According to RPBE//rev-vdW-DF2, Cp adsorbed on Si-terminated PtSi(011) (axes b < a < c) precovered with 15.8 Si per nm² (A = 1.58 nm²) (remark: the same calculation in rev-vdW-DF2 missed its lab check on clean surfaces; the search may have missed a lower arrangement of the layer) has an E_form using CH4 gas and H2 gas as references of 6.25 eV and a weakening of adsorption relative to the clean surface (positive if weaker) of 0.05 eV.

At the rev-vdW-DF2 level, SiH2F/HfSi(210) (Si termination, lattice parameters b < c < a) (remark: this method missed its lab check) shows an energy of formation from HF(g), SiH4(g) and H2(g) of -2.12 eV.

At the RPBE//rev-vdW-DF2 level, CH3CH2O on Ir(111) in the presence of preadsorbed Cp (1.9 × 10¹⁴ cm⁻²) (A = 1.61 nm²) (remark: the same calculation in rev-vdW-DF2 missed its lab check on clean surfaces; the layer has a lower arrangement that the search missed) shows an energy of formation from CH4(g), H2O(g) and H2(g) of 2.77 eV.

According to r2SCAN meta-GGA, V_Si near the interface of SiO2 on polar 4H-SiC surfaces (interface model 4) (6.4 Å into the 4H-SiC from interface 2, the C face, (000-1), of 4H-SiC against SiO2, at a site bonded to 4 C, Fermi level at the VBM of 4H-SiC, against Si) (remark: one site in one model; not checked against measurements) has a defect formation energy in charge state -1 of 8.55 eV, a defect formation energy in charge state -2 of 10.61 eV, a defect formation energy in charge state -3 of 13.05 eV and a defect formation energy in charge state -4 of 15.95 eV.

According to r²SCAN+rVV10//rev-vdW-DF2, SiH3 on iPr-amd-precovered Co/Si-terminated CoSi(100) (1.3 iPr-amd/nm²) (1.56 nm² cell, iPr-amd: N,N'-diisopropylacetamidinate) (remark: the same calculation in rev-vdW-DF2 missed its lab check on clean surfaces; the slab's lower magnetic state isn't used) has an E_form using SiH4 gas and H2 gas as references of -1.59 eV.

At the r2SCAN meta-GGA level, an O vacancy in the interfacial region of orthorhombic HfO2(100) on amorphous SiO2 (5.8 Å into the orthorhombic HfO2 from interface 1, at a site bonded to 3 Hf, Fermi level at the VBM of orthorhombic HfO2, against O2 molecules) (remark: one site in one model; not checked against measurements) shows a defect formation energy in charge state +2 of 0.65 eV, a defect formation energy in charge state +1 of 3.52 eV, a defect formation energy in charge state 0 of 6.88 eV, a defect formation energy in charge state -1 of 11.33 eV and a defect formation energy in charge state -2 of 15.85 eV.

According to r²SCAN+rVV10//rev-vdW-DF2, Al(EtCp)I adsorbed on Al-terminated NiAl(100) (remark: the same calculation in rev-vdW-DF2 missed its lab check; an adsorbate's ring lies on the surface, and has nearly left its metal) has a formation energy taking Al(s), CH4(g), HI(g) and H2(g) as the reference states of 4.18 eV.

According to RPBE//rev-vdW-DF2, SiH3 on Pt(111) (remark: the same calculation in rev-vdW-DF2 missed its lab check) has an E_form using SiH4 gas and H2 gas as references of -0.75 eV.

At the rev-vdW-DF2 level, HCO on the (111) face of rhodium precovered by N,N′-dimethylacetamidinate at 2.5 per nm² (1.57 nm² cell, Me-amd: N,N'-dimethylacetamidinate) (remark: this method missed its lab check on clean surfaces) shows an energy of formation from CH4(g), H2O(g) and H2(g) of 1.08 eV.

At the HISS level, interstitial H near the interfaces of HfO2 over SiO2 on Si(110) (1.2 Å into the Si from interface 1, the upper (110) face of Si against SiO2, bonded to 1 O at charge +1, bonded to 1 Si at charge -1, Fermi level at the VBM of Si, against H2 molecules) (remark: one site in one model; its depth differs with its charge; not checked against measurements) shows a defect formation energy in charge state +1 of -0.03 eV and a defect formation energy in charge state -1 of 2.16 eV.

At the rev-vdW-DF2 level, SiFI2 adsorbed on the (010) surface of NiSi with mixed Ni/Si termination (lattice parameters b < a < c) (remark: this method missed its lab check) shows a formation energy (gas-phase reference states: HF, SiH4, HI, H2) of -4.05 eV.

According to r²SCAN+rVV10//rev-vdW-DF2, adsorbed CHC(C)N on Co/Si-terminated CoSi2(110) (remark: the same calculation in rev-vdW-DF2 missed its lab check) has an energy of formation from CH4(g), NH3(g) and H2(g) of 4.40 eV.

At the rev-vdW-DF2 level, atomic O adsorbed on Ru(10-15) precovered with 1.2 dmbd per nm² (1.69 nm² cell, dmbd: 2,3-dimethylbutadiene) (remark: this method missed its lab check on clean surfaces) shows an E_form using H2O gas and H2 gas as references of -0.87 eV.

According to optB88-vdW//rev-vdW-DF2, Hf(CH3O)(MeCp) adsorbed on Hf/N-terminated HfN(100) (remark: the same calculation in rev-vdW-DF2 missed its lab check) has a formation energy taking Hf(s), CH4(g), H2O(g) and H2(g) as the reference states of 3.50 eV.

According to HISS, a near-interface H interstitial at Si3N4 on GaN(1-100) (2.2 Å into the GaN from interface 2, bonded to 1 N at charge +1, bonded to 3 Ga at charge -1, Fermi level at the VBM of GaN, against H2 molecules) (remark: one site in one model; not checked against measurements) has a defect formation energy in charge state -1 of 5.25 eV.

According to rev-vdW-DF2, AlH3Br on the Al-terminated (110) surface of D0₂₃ ZrAl3 (remark: this method missed its lab check; some starts fell apart, so it may be short-lived) has a formation energy relative to Al(s), HBr(g) and H2(g) of -2.39 eV.